Simulation summary

InGaZnO₄ in the amorphous state, Zn atom (bonded to 4 O; 3.80 Å from the defect) at interstitial H (charge -1; as a hydroxyl; nearest metals In at 2.5 Å, In at 2.5 Å, In at 2.6 Å, Zn at 2.9 Å and Ga at 3.1 Å) by DFT (r2SCAN) (remark: not checked against measurements; a learned potential made the glass; metals trap two of the electrons, and in HSE06 such forms are almost never as stable as charge +1; includes a lasting rearrangement of the glass; without the cell's charged background, about 0.2 eV higher per unit of positive charge; with the core hole its sign may differ) -> initial-state Zn 1s core-level shift (CLS) from the mean Zn binding energy in the defect-free film -0.07 eV, initial-state ΔBE(Zn 1s) vs. the same atom without the defect -0.03 eV